First-principles data

| formula | symmetry | system | theory | remark | result | experiment |
|---|---|---|---|---|---|---|
| MgBi4S7 | C2/m | - | r²SCAN+rVV10 | - | computed least direct gap 1.50 eV | - |
| Ni3GeSi5 | P-3m1 | - | r2SCAN meta-GGA | - | shear modulus 55 GPa; Young's modulus 147 GPa | - |
| Tm2BaO4 | Cmcm | H_i | r²SCAN, against HSE06's band edges | 4f levels left out | defect's donor level, below the conduction-band bottom 0.67 eV; defect's acceptor level, above the valence-band top 3.75 eV; defect's deepest level, from the nearer band edge 0.67 eV; formation energy of interstitial H⁺ at the valence-band top, from H2 gas -2.32 eV | - |
| Zr2TaC2 | C2/c | (11-1) surface | r2SCAN meta-GGA | - | work function 3.5 eV | - |
| gallium(III) oxide (Ga2O3) | P-3m1 | (0001) facet | r²SCAN+rVV10 | - | semilocal ionisation energy 8.68 eV; semilocal electron affinity 7.25 eV | Ga2O3 (C2/m): electron affinity 4 eV (approximate) |
| Pt2Ni3Fe4 | I4/mmm | - | r2SCAN meta-GGA | - | density 11.76 g/cm³; energy above competing phases 100 meV/atom; cohesive energy 5.02 eV/atom; states at Fermi level 0.71 per eV per atom | - |
| Ni3Mo4O15 | P-1 | (010) surface | HSE06, as a correction to r²SCAN+U+rVV10 | - | ionisation energy by HSE06 10.19 eV; electron affinity by HSE06 6.81 eV | - |
| NbTeSeBr2 | P-1 | H_i | r²SCAN+rVV10, against HSE06's band edges | - | defect's donor level, below the conduction-band bottom 1.21 eV; defect's acceptor level, above the valence-band top 0.71 eV; defect's deepest level, from the nearer band edge 0.71 eV; formation energy of interstitial H⁺ at the valence-band top, from H2 gas 1.33 eV | - |
| Ni2Co | P-3m1 | - | OFR2 | - | volume 10 Å³/atom | - |
| NiTaB2 | I41/amd | (110) facet | r2SCAN meta-GGA | - | surface energy 2.9 J/m2 | - |
| PbSc2S4 | Pnma | - | r2SCAN meta-GGA | - | energy of formation -1.8 eV/atom | - |
| NiGe7V8O32 | Fmm2 | - | r²SCAN+U | - | net moment 0.0 μB/atom | - |